Calculated properties

[DFT-r2SCAN] monoclinic PdNiGeSi (Pm), +0.8% uniaxial strain parallel to [100]: average volume per atom = 14.0 Å³/atom
[DFT-PBEsol] gamma-brass Ag₅Zn₈, +3% uniaxial strain parallel to [111]: calculated bandgap energy = 0.00 eV [expt.: unstrained Ag5Zn8 (I-43m): band gap = 0 eV (metallic, no gap)]